## In2SnS in I-42d, interstitial Na
a hydrogen-like model (on r²SCAN+rVV10's band mass) results
remark: a hydrogen-like estimate
donor energy level below the bottom of the conduction band: 0.00 eV
distance of the deepest charge transition level from the closer band edge: 0.00 eV

## trigonal Lu<sub>8</sub>Y<sub>7</sub>MoO<sub>24</sub> in P-3m1, #164, (0001) facet
r2SCAN results
remark: may be polar
surface formation energy: 1.33 J/m²

## orthorhombic NdB in Cmcm, #63
vdW-DF3-opt2 results
remark: 4f levels left out
theoretical E<sub>gap</sub>: 0.00 eV

## α-titanium aluminium carbide 312, (10-10) facet, slab: large
RPBE results
OH adsorption energy using the revised PBE functional of Hammer, Hansen and Nørskov: -1.669 eV

## Fe8HfSe15 in P1
r2SCAN results
bulk elastic modulus: 42 GPa

## tetragonal Sc<sub>3</sub>SiC in P4/mbm, #127
r2SCAN results
average volume per atom: 17.3 Å³ per atom

## Sr3Ge2As4 in C2/c
HSE06 results
theoretical minimum vertical gap between the valence and conduction bands: 1.26 eV
theoretical E<sub>g</sub> (with SOC): 1.24 eV

## orthorhombic LiSb<sub>3</sub>O<sub>4</sub>I<sub>2</sub> in Amm2, #38, (001) facet
r²SCAN+rVV10 results
remark: may be polar
surface formation energy: 0.41 J/m²

## tetragonal Sr<sub>3</sub>Fe<sub>2</sub>O<sub>7</sub> in I4/mmm, #139
r2SCAN results
degree of elongation of the equilibrium particle shape: 1
ECS flatness: 1.59
percentage of total facet area from the dominant form in the equilibrium morphology: 44 %
mean surface energy of the equilibrium morphology: 0.93 J/m²
nanoparticle formation energy (size 5 nm): -2.329 eV/atom
ECS sphericity: 0.85

## tetragonal Lu<sub>4</sub>AsS<sub>3</sub> in I4/mmm, #139
r²SCAN+rVV10 results
remark: 100% if the elements aren't told apart
percentage of total facet area from the dominant form in the equilibrium morphology: 66 %

## orthorhombic Ni<sub>4</sub>Pt in Imma, #74
r2SCAN results
heat of formation: 0.00 eV/atom

## Cs2O2 in Immm
the study of doping limits (r²SCAN+rVV10, against HSE06's band edges) results
n-type doping limit (E<sub>CBM</sub> − E<sub>F</sub>): 1.06 eV
p-type pinning level E<sub>pin</sub> − E<sub>VBM</sub>: -0.31 eV

## triclinic BiZrO<sub>4</sub> in P-1, #2
r2SCAN results
bulk elastic modulus: 116 GPa

## Zr2CdIn in Cmmm
r2SCAN results
remark: 58% if the elements aren't told apart
percentage of total facet area from the dominant form in the equilibrium morphology: 30.4 %

## tetragonal CaNdBi in I4/mmm, #139
r²SCAN+rVV10 results
density: 6.76 g cm⁻³
energy above the convex hull of competing phases: 31 meV/atom
density of states at the Fermi energy: 0.64 per eV per atom

## rhombohedral Zr<sub>3</sub>Fe<sub>8</sub>Al in R3m, #160
r2SCAN results
bulk elastic modulus: 141 GPa

## Cd2Ge2AsP3 in C2, B on Ge's site
r²SCAN, against HSE06's band edges results
donor energy level below the bottom of the conduction band: 1.27 eV
distance of the deepest charge transition level from the closer band edge: 0.08 eV
B acceptor binding energy measured from the VBM: 0.08 eV

## orthorhombic caesium zirconate in Cmcm, #63, (110) facet
r2SCAN results
surface formation energy: 0.32 J/m²

## orthorhombic Mg<sub>2</sub>Pd<sub>5</sub>Cu in Pbam, #55, (201) facet
RPBE results
RPBE molecular adsorption energy of H<sub>2</sub>: -0.12 eV

## rhombohedral Pd<sub>12</sub>PtCu<sub>6</sub> in R-3, #148
r2SCAN results
shear modulus G: 49 GPa
modulus of elasticity in tension: 135 GPa

## monoclinic lanthanum diselenide in P2<sub>1</sub>/c, #14
the study of doping limits (r²SCAN+rVV10, against HSE06's band edges) results
p-type pinning level E<sub>pin</sub> − E<sub>VBM</sub>: -0.70 eV

## monoclinic In<sub>3</sub>SiCN<sub>3</sub> in Pm, #6
HSE06 results
magnetization M: 0.00 μB/atom

## cubic calcium pyrotantalate in Fd-3m, #227
HSE06 results
theoretical minimum vertical gap between the valence and conduction bands: 3.79 eV
theoretical E<sub>g</sub> (with SOC): 3.74 eV

## monoclinic Sc<sub>2</sub>Zr in C2/m, #12, (401) facet
r2SCAN results
surface formation energy: 1.38 J/m²

## Gd3AlO in Pm-3m
r²SCAN+rVV10 results
magnetization M: 0.00 μB/atom

## hexagonal ZnTi<sub>4</sub>N<sub>3</sub> in P6<sub>3</sub>/mmc, #194
r2SCAN results
theoretical E<sub>gap</sub>: 0.00 eV

## tetragonal Cu<sub>2</sub>BeGeSe<sub>4</sub> in I-42m, #121
HSE06 results
heat of formation: -0.48 eV/atom

## orthorhombic ScHf<sub>2</sub>N<sub>2</sub> in Immm, #71, dilute-limit S incorporation
r2SCAN results
enthalpy of solution of S substituting for N: -2.16 eV
solution energy of S on the N site at saturation: 1.51 eV
relaxation volume of S on the N site: 11.1 Å3

## ilmenite-type zinc metagermanate in R-3, #148
r²SCAN (on a learned potential's structures, which DFT didn't relax again where its forces were small, with any size correction from that potential's own relaxations) results
migration barrier E<sub>m</sub> for 3D O diffusion by the vacancy mechanism: 2.04 eV

## cubic La<sub>4</sub>Ge<sub>3</sub> in I-43d, #220, face: (1 0 0)
r²SCAN+rVV10, with faces that a learned potential relaxed and DFT didn't results
formation energy of a 5 nm nanoparticle from MLIP-relaxed slabs (no DFT relaxation): -0.723 eV/atom

## monoclinic praseodymium orthophosphate, (010) facet
HSE06, as a correction to r²SCAN+rVV10 results
remark: 4f levels left out
E<sub>vac</sub> − E<sub>VBM</sub> (HSE06): 8.25 eV
hybrid-functional (HSE06) electron affinity at the most stable facet: 0.75 eV

## cubic Ta<sub>3</sub>Sn in Pm-3n, #223, (100) facet
r²SCAN+rVV10 results
surface formation energy: 2.56 J/m²